formula & case & theory & remark & result \\
\hline
bare tetragonal SrTiO3(001), SrO-ended & ordered monolayer of the carboxylic acid C19H38O2 (R-COOH → RCOO* + H*, R = octadecyl, H* on a surface anion) & BEEF-vdW on rev-vdW-DF2 geometries & this kind of calculation missed its lab check & packing density with the lowest energy per molecule (out of 3.3 and 4.95) 3.30 molecules/nm² \\
adsorbate-free GaN(10-10) & ordered monolayer of the phosphonic acid C11H23O3P (R-PO(OH)2 → RPO3H* + H*, R = undec-10-enyl, H* on a surface anion) & r2SCAN+rVV10 on rev-vdW-DF2 geometries & this kind of calculation missed its lab check; at one density or more, protons moved, so the layer isn't quite the equation's product & packing density with the lowest energy per molecule (out of 2.43, 3.04 and 4.06) 3.04 molecules/nm² \\
pristine (10-10) surface of wurtzite ZnO & ordered monolayer of the thiol C12H23F3S (R-SH → RS* + H*, R = 12,12,12-trifluorododecyl, H* on a surface anion) & BEEF-vdW on rev-vdW-DF2 geometries & this kind of calculation missed its lab check & packing density with the lowest energy per molecule (out of 2.39, 2.98 and 3.98) 2.39 molecules/nm² \\
pristine m-ZrO2(001) & ordered monolayer of the alcohol C10H5F17O (R-OH → RO* + H*, R = 1H,1H,2H,2H-perfluorodecyl, H* on a surface anion) & rev-vdW-DF2 & this kind of calculation missed its lab check; at one density or more, the reference surface relaxed to a lower form & packing density with the lowest energy per molecule (out of 1.86, 2.48 and 3.73) 1.86 molecules/nm² \\
bare Ru(0001) & ordered monolayer of the carboxylic acid C19H38O2 (R-COOH → RCOO* + ½ H2, R = octadecyl) & rev-vdW-DF2 & this kind of calculation missed its lab check & packing density with the lowest energy per molecule (out of 3.97, 4.54 and 5.29) 4.54 molecules/nm² \\
hydroxylated alpha-Al2O3(1-102), 4.1 terminal OH nm⁻² and 4.1 bridging OH nm⁻² & ordered monolayer of the aminosilane C22H49NSi (O-H* + R-SiMe2(NMe2) → O-SiMe2R* + HNMe2, R = octadecyl) & r2SCAN+rVV10 on rev-vdW-DF2 geometries & this kind of calculation missed its lab check & packing density with the lowest energy per molecule (out of 2.05 and 2.74) 2.05 molecules/nm² \\
bare GeO2(110) in the rutile structure & ordered monolayer of the thiol C18H38S (R-SH → RS* + H*, R = octadecyl, H* on a surface anion) & BEEF-vdW on rev-vdW-DF2 geometries & this kind of calculation missed its lab check; sensitive to the slab's thickness; at one density or more, not every molecule is bonded to the surface; at one density or more, protons moved, so the layer isn't quite the equation's product & packing density with the lowest energy per molecule (out of 2.8, 3.74 and 4.2) 2.80 molecules/nm² \\
adsorbate-free RuAl(110) & ordered monolayer of the sulfonic acid C4H10O3S (R-SO3H → RSO3* + ½ H2, R = butyl) & r2SCAN+rVV10 on rev-vdW-DF2 geometries & this kind of calculation missed its lab check; r2SCAN+rVV10's magnetism here may be an artefact & packing density with the lowest energy per molecule (out of 3.19 and 3.99) 3.19 molecules/nm² \\
bare TiO2(110) in the rutile structure & ordered monolayer of the thiol C6HF5S (R-SH → RS* + H*, R = pentafluorophenyl, H* on a surface anion) & r2SCAN+rVV10 on rev-vdW-DF2 geometries & this kind of calculation missed its lab check; sensitive to the slab's thickness; at one density or more, not every molecule is bonded to the surface; at one density or more, protons moved, so the layer isn't quite the equation's product & packing density with the lowest energy per molecule (out of 2.09, 2.61 and 3.49) 2.09 molecules/nm² \\
clean Re(0001) & ordered monolayer of the amine C8H19N (R-NH2 → RNH2*, R = octyl) & optB88-vdW on rev-vdW-DF2 geometries & this kind of calculation missed its lab check & packing density with the lowest energy per molecule (out of 3.81, 4.36 and 5.08) 3.81 molecules/nm² \\
clean Pt(111) & ordered monolayer of the phosphonic acid C18H39O3P (R-PO(OH)2 → RPO3* + H2, R = octadecyl) & r2SCAN+rVV10 on rev-vdW-DF2 geometries & this kind of calculation missed its lab check & packing density with the lowest energy per molecule (out of 3.75, 4.28 and 5) 4.28 molecules/nm² \\
bare rutile SnO2(110) & ordered monolayer of the phosphonic acid C12H24F3O3P (R-PO(OH)2 → RPO3H* + H*, R = 12,12,12-trifluorododecyl, H* on a surface anion) & optB88-vdW on rev-vdW-DF2 geometries & this kind of calculation missed its lab check; sensitive to the slab's thickness; at one density or more, not every molecule is bonded to the surface; at one density or more, a proton has passed between the heads, so the equation gives their average form; at one density or more, protons moved, so the layer isn't quite the equation's product & packing density with the lowest energy per molecule (out of 2.33, 3.11 and 4.66) 2.33 molecules/nm² \\
bare Ag(111) & ordered monolayer of the alcohol C10H5F17O (R-OH → RO* + ½ H2, R = 1H,1H,2H,2H-perfluorodecyl) & optB88-vdW on rev-vdW-DF2 geometries & this kind of calculation missed its lab check & packing density with the lowest energy per molecule (out of 2.32, 2.78 and 3.47) 2.78 molecules/nm² \\
clean Ta(110) & ordered monolayer of the carboxylic acid C8H8O2 (R-COOH → RCOO* + ½ H2, R = benzyl) & BEEF-vdW on rev-vdW-DF2 geometries & this kind of calculation missed its lab check; at one density or more, a carboxylate has bent over, and binds through its carbon too & packing density with the lowest energy per molecule (out of 3.72, 4.35 and 5.21) 3.72 molecules/nm² \\